Cd2Ge2Te3Se (#160) / r2SCAN+rVV10 with the gap of HSE06, with independent particles / maximum principal index of refraction at λ = 1550 nm: 4.28
Zn4Sb2Te3 (#18) / r2SCAN+rVV10 with the gap of HSE06, with independent particles / maximum principal index of refraction at λ = 1550 nm: 3.12
AgHg2GaS4 (#121) / r2SCAN with the gap of HSE06, with independent particles / maximum principal index of refraction at λ = 1550 nm: 2.72
LiAsSe2 (#9) / r2SCAN+rVV10 with the gap of HSE06, with independent particles / maximum principal index of refraction at λ = 1550 nm: 3.85
AgGa2AsP4 (I-42m) / r2SCAN with the gap of HSE06, with independent particles / maximum principal index of refraction at λ = 1550 nm: 3.56
Hg3Mo8Se16 (R-3m) / r2SCAN+rVV10 with the gap of HSE06, with independent particles / maximum principal index of refraction at λ = 1550 nm: 3.83